r2SCAN+rVV10 gives trigonal Sn<sub>3</sub>AgPd<sub>2</sub>Mg<sub>3</sub>Li [#156] an energy width ΔE of the transparent range above the lowest plasmon resonance of 0.00 eV, a spectral width of the hyperbolic region of 0.00 eV, a C* value in CIELAB colour space of 46, a CIE L* of 68, a red–green coordinate a* of 45 and a yellowness (b*) of 6.